formula; system; theory; remark; result
reaction Cu(hfac)(cod)* → Cu(hfac)* + cod* on Al-terminated θ-CuAl2(001) precovered with 13.7 H per nm²; 1.83 nm² cell, cod: 1,5-cyclooctadiene, hfac: hexafluoroacetylacetonate; RPBE//rev-vdW-DF2; "the barrier may be too high, as the path starts above the reactants' lowest state; the surface itself rearranges; the layer rearranges into a higher form than its reference, and a lower one may exist; may include a further rebuilding of the surface; the path may rise further; any barrier to entering the layer is left out; only an estimate, as no saddle converged; further bonds break past the saddle"; energy of the transition state relative to the gas-phase reactant 0.57 eV
a-In-Ga-O (cation ratio In:Ga = 1:5); "metal with a share of the trapped electrons at an O vacancy holding one H (charge -1; with two electrons trapped on metals)"; LAK ΔSCF on r2SCAN geometries; "not checked against measurements; a learned potential made the glass; without the cell's charged background, about 0.2 eV higher per unit of positive charge; some sites may ionize in a larger cell; some sites include a lasting rearrangement of the glass; most sites are probably less stable than at charge +1"; "core-level In 3d binding-energy shift (relative to its element's mean in the defect-free film, mean over 13 sites where that is In) -0.51 eV; core-level In 3d binding-energy shift (relative to its element's mean in the defect-free film, lowest of 13 sites where that is In) -1.07 eV; core-level In 3d binding-energy shift (relative to its element's mean in the defect-free film, highest of 13 sites where that is In) 0.02 eV"